| crystal | system | theory | remark | Si 2p3/2 binding energy (referenced to the Fermi level, calibrated to one measured line) [eV] | Si 2p3/2 binding energy shift relative to the substrate peak [eV] | Si 2p3/2 BE shift from the substrate line (initial-state part only) [eV] | screening component of the substrate-referenced silicon 2p3/2 binding-energy shift [eV] |
|---|---|---|---|---|---|---|---|
| bare NiSi (010) substrate (Pnma axes, b < a, c) | surface Si atom (bonded to 4 Ni and Si, and to I of the adsorbate; level with the adsorbate-free surface's top heavy atom; one of 2 alike) beside intact adsorbed SiH2I2, adsorbed at a surface density of 0.89 × 10¹⁴ per cm² | r2SCAN ΔSCF on r2SCAN+rVV10 geometries | its lab check passed, but had no case like this; the thin slab distorts; the surface is metastable, as it has a lower form; partly dissociated, with a bond stretched by over 18%; at best metastable, as a reacted form is lower | 99.64 | 0.08 | 0.14 | -0.06 |